First-principles data

formula; symmetry; system; functional; magnetic-ion share of the DMFT DOS at the gap edge where that share is smaller (0 if gapless or if a wide band sets the gap) [%]
Fe4Hf3Ge4; #71; double counting: fixed, kelvin: 600; PBEsol+DMFT at 600 K with a fixed double counting; 0.0